{"formula": "ZrVSe4", "sg": "P2/m", "case": "sheet, 2L", "xc": "TM", "net moment [μB/atom]": 0.18}
{"formula": "Cs2RbMnO4", "sg": "Imm2", "xc": "HISS", "net moment [μB/atom]": 0.25}
{"formula": "Ta2MoO6", "sg": "C2/m", "xc": "LDA", "net moment [μB/atom]": 0.28}
{"formula": "inverse Heusler Mn2CoGa", "sg": "F-43m", "case": "(110) surface, 6.0 Å film", "xc": "HISS", "net moment [μB/atom]": 2.33}
{"formula": "Mn6Rh5Pd", "sg": "Cmmm", "case": "(010) surface, 19.1 Å film", "xc": "HSE06", "net moment [μB/atom]": 2.41}
{"formula": "CaRuO3", "case": "(001) film, around 8 angstroms thick, outermost oxygen swapped out for sulfur", "xc": "optPBE-vdW", "net moment [μB/atom]": 0.08}
{"formula": "La2ScTiO6", "sg": "P21/c", "case": "(010) surface plane, 11.3 Å slab", "xc": "HSEsol", "net moment [μB/atom]": 0.10}
{"formula": "MnFe2CoNi6", "sg": "P21/m", "xc": "PBEsol", "net moment [μB/atom]": 1.39}
{"formula": "Ti3In2", "case": "(10-11) film, about 8 Å thick ({411} on the underlying cubic axes)", "xc": "PBEsol+SOC", "net moment [μB/atom]": 0.25}
{"formula": "TiVO4", "sg": "Imm2", "case": "(010) surface plane, 3.8 Å slab", "xc": "SOGGA", "remark": "doubtful", "net moment [μB/atom]": 0.12}
{"formula": "Cu8Sb", "case": "(110) film, around 11 angstroms thick, outermost copper swapped out for manganese", "xc": "r2SCAN", "net moment [μB/atom]": 1.39}
{"formula": "L12 VPd3", "xc": "OFR2", "net moment [μB/atom]": 0.32}
{"formula": "WRh2Co", "case": "(100) film, ~8 Å slab cut parallel to {0001} of the hexagonal parent structure, with Ir occupying the outermost Co sites", "xc": "GAM", "net moment [μB/atom]": 0.23}
{"formula": "SrFeB", "sg": "P4/nmm", "case": "(100) surface, 5.5 Å film", "xc": "optB88-vdW", "net moment [μB/atom]": 0.24}
{"formula": "KGdTe2", "sg": "R-3m", "xc": "r2SCAN", "net moment [μB/atom]": 1.75}
{"formula": "MnCo3B2", "sg": "Fmm2", "case": "(110) surface plane, 5.4 Å slab", "xc": "HSE03", "net moment [μB/atom]": 1.46}
{"formula": "Fe2Co3", "sg": "R-3m", "case": "(0001) surface plane, 4.0 Å slab", "xc": "HSE06", "net moment [μB/atom]": 2.41}
{"formula": "PuZnPd", "sg": "Imma", "xc": "HSE06", "net moment [μB/atom]": 1.91}
{"formula": "Ca2CuFeO3S", "case": "(100) film, around 8 angstroms thick, outermost iron swapped out for cobalt", "xc": "HSE06", "net moment [μB/atom]": 0.52}
{"formula": "NiAgCu4", "sg": "P-3m1", "xc": "HSE06", "net moment [μB/atom]": 0.16}
{"formula": "EuH2", "sg": "Pnma", "case": "(001) surface plane, 3.5 Å slab", "xc": "PBEsol", "net moment [μB/atom]": 2.33}
{"formula": "Ti2V2GaS8", "sg": "Imm2", "case": "(110) surface, 9.7 Å film", "xc": "r2SCAN", "net moment [μB/atom]": 0.38}
{"formula": "Sr2FeTaO6", "case": "(010) film, around 11 angstroms thick, outermost oxygen swapped out for selenium", "xc": "PBEsol", "net moment [μB/atom]": 0.40}
{"formula": "MgVO3", "sg": "Cmcm", "case": "(110) surface plane, 9.3 Å slab", "xc": "LDA", "net moment [μB/atom]": 0.20}
{"formula": "MoCo2Pt", "case": "(100) film, ~7 Å thick", "xc": "r2SCAN", "net moment [μB/atom]": 0.76}
{"formula": "Ba3LaRuZnO8", "sg": "Amm2", "xc": "r2SCAN", "net moment [μB/atom]": 0.21}
{"formula": "Hf2Fe3Sn", "sg": "P63/mmc", "case": "(10-10) surface plane, 4.4 Å slab", "xc": "MS-B86bl", "net moment [μB/atom]": 0.74}
{"formula": "Sr3Co2O4Cl2", "sg": "I4/mmm", "case": "(101) surface, 7.6 Å film", "xc": "LDA", "net moment [μB/atom]": 0.42}
{"formula": "NaTl2CrCl6", "sg": "P-3m1", "xc": "HISS", "net moment [μB/atom]": 0.30}
{"formula": "Ti4Fe5Ga", "sg": "P4/mmm", "case": "(110) surface plane, 8.2 Å slab", "xc": "PBEsol", "net moment [μB/atom]": 0.27}
{"formula": "FePd8Ni2", "sg": "C2/m", "xc": "HSE12s", "remark": "doubtful: the cells may be in different spin or electronic states, so their differences needn't come from the stated change", "net moment [μB/atom]": 0.75}
{"formula": "IrCoCuAl", "sg": "F-43m", "case": "(110) surface, 8.2 Å film", "xc": "HSE06", "net moment [μB/atom]": 0.48}